DFT results

Crystal; Symmetry; System; Method; Remark; Result
bare Rh(111); -; "surface Rh atom (bonded to 9 Rh, and to 2 C of the adsorbate; 0.1 Å above the adsorbate-free surface's top heavy atom; one of 2 alike) beside intact adsorbed pyridine, coverage 1.01 per nm²"; r2SCAN on r2SCAN+rVV10 geometries; -; "Bader effective charge of rhodium in the ground state 0.06 e; Rh Bader charge (core-hole state, incl. hole charge) -0.06 e"
loss of one Cl atom from adsorbed SiH3Cl to the Cu(111) surface, leaving SiH3* and Cl*; -; -; harmonic transition-state theory on RPBE//rev-vdW-DF2; -; "log10 of the reverse rate constant in s⁻¹ at 300 °C, per site at unit coverages 4.5; log10 of the fraction of gas-phase collisions with the surface that lead to reaction at 300 °C -11.5"
Y/Nb co-substituted Pca2₁ HfO2 (Y on 3.12% of cation sites, Nb on 3.12% of cation sites); -; stress-free, one Hf30YNbO64 SQS, monodomain, 1 = long axis, 3 = polarization direction with fluorite as the nonpolar reference; r2SCAN+rVV10; not checked against measurements; "piezoelectric coefficient d33 -2.1 pm/V; piezoelectric coefficient d31 -2.9 pm/V; piezoelectric coefficient d32 -1.9 pm/V; piezoelectric coefficient d15 -2.5 pm/V; piezoelectric coefficient d24 6.9 pm/V; effective piezoelectric coefficient d33,f of a clamped film along c -3.57 pm/V"
amorphous Si3N4 with 4.3 NH2 and 4.3 NH per nm²; -; reaction N-H* + Ru(C6H6)(chd) → N-Ru(chd)(C6H6·H)* (Ru(C6H6)(chd) = (benzene)(1,3-cyclohexadiene)ruthenium), 1.16 nm² cell, gas at 10 Pa; transition-state theory on optB88-vdW//r2SCAN+rVV10; "r2SCAN+rVV10 missed its lab check on sticking probabilities; a lower path may exist; its edge-sharing tetrahedra may be unusually reactive; one patch of a glass that a learned potential made; the slab has a lower form; with estimated vibrations"; log10 of the rate constant from the adsorbed state in s⁻¹ at 250 °C -3.3
monoclinic Hf0.5Zr0.5O2 (P21/c) containing Nb substituents at 12.5% of cation sites, with charge neutrality kept by cation vacancies at 3.12% of cation sites; -; zero external stress, random alloy modelled by one Zr14Hf13Nb4O64 SQS; PBEsol; not checked against measurements; "shortest axis of the pseudocubic unit cell 5.094 Å; intermediate pseudocubic lattice constant 5.182 Å; longest edge of the pseudocubic cell 5.263 Å"
Cl2 adsorbed on bare Si(100), with buckled dimers (p(2×2)); -; coverage 0.85 per nm², reacted: split into 2 × Cl (on Si), 1 Cl-Cl bond opened; r2SCAN+rVV10; this method missed its lab check; ΔE_ads, reactive, from the gas phase (exothermic < 0) -5.67 eV
alpha-cristobalite SiO2 (101) surface, single silanol coverage 4.9 /nm²; -; "reaction O-HfBr3* + H2S → O-HfBr2(SH)* + HBr (co-reactant's ligand exchange; following O-H* + HfBr4 → O-HfBr3* + HBr; the grafted Hf is bonded to one O and one OH of the surface), 1.63 nm² supercell"; RPBE//r2SCAN+rVV10; r2SCAN+rVV10 missed its lab check on barriers; "activation barrier relative to the adsorbed state 0.88 eV; relative energy of the transition state (zero = separated reactants) 0.90 eV; reverse reaction barrier relative to the adsorbed product state 0.27 eV; effective energy barrier including the desorption step (largest climb from any state to any later state) 0.90 eV"
gas-phase reaction [SnCl2]2 → 2 SnCl2; -; -; CCSD(T)//PBE0-D3(BJ); -; ΔH_diss(298 K) 105.8 kJ/mol
RuCpEt(CO)2 adsorbed on bare monoclinic WO3(001); -; not dissociated, surface concentration 0.92E14 cm-2; rev-vdW-DF2//r2SCAN+rVV10; not checked against measurements; ΔE_ads (negative means binding) -0.82 eV
the reaction Mo(HCl)(NH)Cl4* → Mo(NH)Cl4* + HCl* on Mo/N-terminated β-Mo2N(001); -; -; RPBE//rev-vdW-DF2; this method puts whole depositions too far uphill; reaction energy at infinite separation of the adsorbed species -1.45 eV
Gd/Ta co-substituted Pca2₁ ZrO2 (Gd on 6.25% of cation sites, Ta on 6.25% of cation sites); -; zero external stress, random alloy modelled by one Zr28Gd2Ta2O64 SQS; r2SCAN+rVV10; -; "mean BEC of Gd 4.08 e; mean BEC of Zr 5.38 e; mean BEC of Ta 6.29 e; mean BEC of O -2.68 e"
amorphous In-Ga oxide (In:Ga = 3:1); -; "H atom (neighbours In at 1.90 Å (which has 5 O), In at 1.97 Å (4 O); nearest O at 2.40 and 2.53 Å) at interstitial H (charge -1; as H on metal; nearest metals In at 1.9 Å, In at 2.0 Å, In at 3.2 Å, In at 3.4 Å and In at 3.5 Å)"; r2SCAN; "such values missed their lab check, which had only other elements; a learned potential made the glass; usually not the lowest form at this charge; the sign means little, as η is near 1"; "²H quadrupolar coupling constant (C_Q) 0.032 MHz; asymmetry parameter η of the electric field gradient tensor 0.94"
the reaction Ru(CH2CHCH2)2(cod)* → Ru(cyclo[CCH2CH2CHCHCH2CH2CH])(CH2CHCH2)2* + H* on Ru(0001); -; cod: 1,5-cyclooctadiene; rev-vdW-DF2; it probably has a faster way to split; "C-H bond length in the transition state (breaking bond) 1.51 Å; ν_imag of the transition state (magnitude, slab frozen) 666 cm⁻¹; net QTAIM charge on the adsorbate in the transition state -0.28 e; zero-point vibrational energy correction to the forward reaction barrier -0.22 eV"
beta-gallium oxide; C2/m, No. 12; carbon at an interstitial site, M_tot = 0 μ_B at q = +4, M_tot = 1 μ_B at q = +3; r2SCAN; "one charge is never the lowest (negative U); from an extrapolated curve; such values missed their lab check"; "energy released on relaxing charge state +3 from the equilibrium geometry of charge state +4 to its own 1.85 eV; Huang–Rhys factor S for relaxation in charge state +3 from the geometry of charge state +4 38"
gaseous Zr2(NMe2)8 in the saturated vapor over solid Zr2(NMe2)8; -; molecular solid, C2/c, 2 f.u. per primitive cell, assumed isostructural with the hafnium analogue; PBE0-D4//rev-vdW-DF2; "the same calculation in rev-vdW-DF2 missed its lab check on differences between like compounds; melting and decomposition are ignored; this method overstates metal-organics' vapor pressures, on average over tenfold; a very soft mode may overstate the entropy and pressure"; mole fraction at the temperature giving a vapor pressure of 1 Torr 4e-12
gaseous B(PH3)⁺; -; singlet, cation of: (phosphine)boron; ωB97X-D3(BJ); -; "B partial atomic charge (Hirshfeld) 0.37 e; total Hirshfeld charge q of the PH3 moiety 0.63 e"